Simulation summary

Cu2HgSnTe2S2 (Fmm2, no. 42) / r2SCAN + SOC (remark: The undoped crystal's own electrons and holes change the coefficient by 10 μV/K or more up to 10²⁰ per cm³ at 300 K, up to 10²⁰ at 600 K and up to 10²¹ at 900 K, and the second set's often at heavier doping and lower temperature too. Those values, of which some even have their sign reversed, hang on the overlap, and on giving electrons and holes the same relaxation time. r2SCAN can close a real gap. HSE06 gives these bands a gap of 0.23 eV) / thermoelectric power of the undoped crystal at 300 K with density-of-states scattering: -66 uV/K / thermoelectric power of the undoped crystal at 600 K with density-of-states scattering: -74 uV/K / thermoelectric power of the undoped crystal at 900 K with density-of-states scattering: -69 uV/K
intermetallic YPd2Bi (Fm-3m, no. 225) / r2SCAN + SOC (remark: The undoped crystal's own electrons and holes change the coefficient by 10 μV/K or more up to 10²¹ per cm³ at 300 K, up to 10²¹ at 600 K and up to 10²¹ at 900 K, and the second set's often at heavier doping and lower temperature too. Those values hang on the overlap, and on giving electrons and holes the same relaxation time. HSE06 gives these bands no gap) / thermoelectric power of the undoped crystal at 300 K with density-of-states scattering: -2 uV/K / thermoelectric power of the undoped crystal at 600 K with density-of-states scattering: -2 uV/K / thermoelectric power of the undoped crystal at 900 K with density-of-states scattering: -6 uV/K